When CsNH2 (P1) is calculated with r2SCAN shifted to the HSE06 gap, the index of refraction at 589 nm along a principal axis tilted 23° from a is 1.63, the refractive index at 589 nm in a direction 43° from the b axis is 1.66 and the refractive index at 54° from [001] at a wavelength of 589 nm is 1.72.

When LiP4N7 (Pmn21) is calculated with HSE06 hybrid DFT, the calculated minimum vertical gap between the valence and conduction bands is 5.84 eV and the calculated band gap with SOC is 5.72 eV.

When AgPb2Cl6 (P42/mnm) is calculated with r2SCAN+rVV10, the hyperbolic spectral bandwidth Δ(ħω) is 0.28 eV and the absorptive part ε_2 of the interband dielectric function averaged from 800 to 2500 nm is 2.8.

When CuSc6Se5 (C2/m) is calculated with r2SCAN meta-GGA, the electric field gradient V_zz at Cu is 0.55 ×10²¹ V/m², the asymmetry parameter of the electric field gradient at Cu is 0.94, the size of the Cu NMR quadrupolar coupling C_Q is 2.95 MHz and the highest-frequency Cu NQR line is 1.68 MHz.

We ran r2SCAN+rVV10 on C14H12Ag2N8S2 (Aea2) and found that its atomic volume is 11.3 Å³ per atom.

When Rb3LaAc2O6 (C2/m) is calculated with r2SCAN meta-GGA, the shear modulus G is 33.3 GPa, the modulus of elasticity is 85.5 GPa, the Poisson coefficient is 0.28, the ρ is 6.27 g/cc, the bulk modulus (K) is 62.6 GPa and the Ranganathan–Ostoja-Starzewski anisotropy index is 0.84.

When BaMgAlSi2 (I-4m2) is calculated with r2SCAN meta-GGA, the Im ε_inter at ħω = 3 eV is 18 and the Im ε_inter at ħω = 5 eV is 7.3.

When SrTaNbIr2 (I-4m2) is calculated with r2SCAN meta-GGA, the density of states at the Fermi level with spin-orbit coupling is 0.57 per eV per atom.

When Li3Mn4O8 (C2/m) is calculated with r2SCAN+U, the CBM effective mass is 2.50 m_0.

When HoNiGe (Pnma) is calculated with r2SCAN meta-GGA, the Im ε_inter at ħω = 3 eV is 12 and the Im ε_inter at ħω = 5 eV is 9.2.

We ran r2SCAN meta-GGA on Zr3Co2Sn3 (Cmcm) and found that its largest magnetic moment from the spin density integrated over an atomic sphere is 1.26 μB and its energy of the lowest competing magnetic order relative to the lowest altermagnetic order is -46 meV per magnetic atom.

We ran r2SCAN meta-GGA on RaSeF6 (R-3m) and found that its r2SCAN E_g w/o SOC is 4.61 eV.